monoclinic ZrO₂ (P21/c) alloyed with Ge at 6.25% of the metal sites, epitaxially strained to the (111) plane of the polar phase at -1% biaxial strain, in its own lowest-energy orientation, single Zr₃₀Ge₂O₆₄ SQS; r²SCAN+rVV10 (remark: the monoclinic phase is strongly distorted); mean Bader charge of Ge: 2.52 e; mean Bader charge of Zr: 2.69 e; mean Bader charge of O: -1.34 e
rutile TiO2 with 2 Y for Ti and 2 F for O in 8 formula units, lowest arrangement found, stress-free, space group P1, the ideal rutile cell's axes a ≤ b; DFT-PBEsol (remark: not checked against measurements; the rutile cell is partly reconstructed; undoped rutile TiO2 comes out much too soft; includes local shifts around the defects); mean polar displacement of Ti along a: 0.033 Å; mean polar displacement of Ti along b: 0.008 Å; mean polar displacement of Ti along c: 0.011 Å; ionic polarization from formal charges: 6.5 μC/cm²
gas-phase reaction Al(OSiMe3)3 → Al(OSiMe3)2 + OSiMe3; CCSD(T)//PBE0-D3(BJ) (remark: not checked against measurements); bond dissociation enthalpy at 298 K: 570.8 kJ/mol
heavily bismuth-doped SiGe (F-43m, 1.5×10²¹ dopant atoms/cm³ on 6.25% of the germanium sites), neutral dopants arranged periodically in an ordered alloy, fixed undoped r2SCAN cell, without spin-orbit interaction; DFT-r2SCAN (remark: not checked against measurements; the Fermi level is uncertain; the sampled k-points may miss some valleys); Fermi level above the conduction band edge: 0.366 eV
baddeleyite-type HfO₂, interstitial tantalum (Taᵢ), charge +2, spin 1/2, about C1 symmetry, nucleus: Hf with 7 O at 2.11 to 2.24 Å and 1 Ta at 2.76 Å, 2.76 Å from the atom with the most spin; DFT-HSE06 (remark: hardly checked against measurements for such a metal; the isotropic part lacks core polarization); principal ¹⁷⁷Hf hyperfine value (smallest in size): 35.0 MHz; principal ¹⁷⁷Hf hyperfine value (middle in size): 41.6 MHz; principal ¹⁷⁷Hf hyperfine value (largest in size): 67.5 MHz
diamond-cubic Ge (Fd-3m), Re on Ge's site, charge -1; DFT-r2SCAN; on-site force constant of Re (in any direction): 21.5 eV/Å²
an O vacancy with added S near the interface of amorphous Al2O3 on amorphous InGaZnO4, 0.2 Å into the amorphous InGaZnO4 from interface 1; DFT-r2SCAN (remark: one site in one model; the glass itself may hold the carrier; the same calculation in HSE06 missed its lab check); transition level above valence band of amorphous InGaZnO4 (+2/0): 1.29 eV
Ga(iPr)3 adsorbed on α-cristobalite SiO2(101) with 4.9 single silanols per nm², associative (non-dissociative) adsorption at 0.61 nm⁻²; r²SCAN+rVV10 (remark: this method missed its lab check); adsorption energy (negative if bound): -1.07 eV